DFT results

Formula  Symmetry  Case  Method  Remark  Result  experiment
BaLa2ZrO6  P21/c, monoclinic  -3% uniaxial strain along [010]  GGA-PBEsol  doubtful  harmonic average of the effective mass of holes over crystal directions 3.008 m_0  -
W2Se3Te  P3m1  -  rev-vdW-DF2  -  harmonic average of the effective mass of holes over crystal directions 1.046 m_0  -
Na2BiSbO6  R3  +0.5% biaxial strain in the (0001) plane  GGA-PBE  doubtful  harmonic average of the effective mass of holes over crystal directions 6.050 m_0  -
ordered ZnS0.5Te0.5  P3m1, trigonal  +1.12% shear strain between [1-100] and [11-20]  LDA  -  harmonic average of the effective mass of holes over crystal directions 0.237 m_0; E(ε) − E(0) 0.231 meV/atom; tangential stress 0.283 GPa  -
ordered Mg0.5Zn0.5O  P3m1, trigonal  +2% uniaxial strain along [0001]  GGA-PBEsol  -  harmonic average of the effective mass of holes over crystal directions 0.913 m_0; E(ε) − E(0) 1.658 meV/atom; tension-positive uniaxial stress 2.477 GPa  -
In5GaSe6  -  2D form  r²SCAN  doubtful  harmonic average of the effective mass of holes over crystal directions 3.619 m_0  -
Sc2Te3  -  2D form, +1% uniaxial strain along a shortest lattice vector  GGA-PBE  -  harmonic average of the effective mass of holes over crystal directions 0.175 m_0; E(ε) − E(0) 0.526 meV/atom; uniaxial membrane stress (negative in compression) 0.605 N/m  -
Bi2Se3  Pnma, orthorhombic  -  PBE+D3(BJ)  doubtful  harmonic average of the effective mass of holes over crystal directions 0.331 m_0  Bi2Se3 (R-3m): hole mass = 0.25 m_e (density-of-states, from transport)
SrAl2SnO6  R32, rhombohedral  -  GGA-PBEsol  doubtful  harmonic average of the effective mass of holes over crystal directions 2.238 m_0  -
CaCO3  Pnma, orthorhombic  +1.6% biaxial strain in the (001) plane  r²SCAN  doubtful  harmonic average of the effective mass of holes over crystal directions 2.800 m_0  -
AgScO2  I41/amd, tetragonal  -  LDA  doubtful: the gap is so narrow that the bands may be inverted  harmonic average of the effective mass of holes over crystal directions 1.232 m_0  -
GeZr2O6  C2, monoclinic  -  mBJ  doubtful  harmonic average of the effective mass of holes over crystal directions 4.359 m_0  -
Al4TeSe2S  P3m1, trigonal  -  PBE+D3(BJ)  -  harmonic average of the effective mass of holes over crystal directions 0.312 m_0  -
Tl3AsSe2S  Cm, monoclinic  +0.8% uniaxial strain along [001]  LDA  doubtful: the gap is so narrow that the bands may be inverted  harmonic average of the effective mass of holes over crystal directions 0.252 m_0  -
B6N5As  R32, rhombohedral  -  LDA  -  harmonic average of the effective mass of holes over crystal directions 0.412 m_0  -
W3MoS5Se3  Pm, monoclinic  -  GFN1-xTB (tight binding)  doubtful: it relaxed to a cell whose proportions differ from the given one's by over 8%  harmonic average of the effective mass of holes over crystal directions 0.771 m_0  -
Pb2ZrTiO6  P4mm, tetragonal  -  GGA-PBEsol  -  harmonic average of the effective mass of holes over crystal directions 0.524 m_0  -
GdScF6  P-3m1, trigonal  -  GGA-PBE  doubtful  harmonic average of the effective mass of holes over crystal directions 2.224 m_0  -
wurtzite HgS  P63mc  on the lattice of CdS  mBJ  -  harmonic average of the effective mass of holes over crystal directions 0.248 m_0  -
La2ScAlO6  P4/mmm, tetragonal  at 3 GPa  GGA-PBE  doubtful  harmonic average of the effective mass of holes over crystal directions 0.767 m_0  -
ZrWO5  Pmm2  at 20 GPa  GGA-PBE  doubtful  harmonic average of the effective mass of holes over crystal directions 1.373 m_0  -
γ-CuBr  -  +2% biaxial strain in the (111) plane, other dimensions held  r²SCAN  -  harmonic average of the effective mass of holes over crystal directions 0.664 m_0; E(ε) − E(0) 5.578 meV/atom; mean in-plane normal stress in the tension-positive convention 2.045 GPa  unstrained CuBr (F-43m): hole mass = 1.4 m_e (from emission band temperature shift, exciton-electron collision emission)
ordered In0.125Ga0.875Se  P3m1, trigonal  +2.4% shear strain between [1-100] and [0001]  r2SCAN+D3(BJ)  -  harmonic average of the effective mass of holes over crystal directions 0.314 m_0; E(ε) − E(0) 0.443 meV/atom; tangential stress 0.229 GPa  -
Al4P3As  Cm  -3.6% uniaxial strain along [010]  r²SCAN  -  harmonic average of the effective mass of holes over crystal directions 0.341 m_0; E(ε) − E(0) 12.07 meV/atom; tension-positive uniaxial stress -5.163 GPa  -